Computed values

crystal & system & method & shortest bond from adsorbate Sn to surface Ti [Å] \\
\hline
Sn(NMe2)4 adsorbed on bare TiN(111), ending in Ti & coverage 1.08 per nm², reacted: split into SnC6H16N3 (on Ti), C2H6N (on Ti) and 2 × H (on Ti), 1 Sn-N and 2 C-H bonds opened & rev-vdW-DF2 & 2.62 \\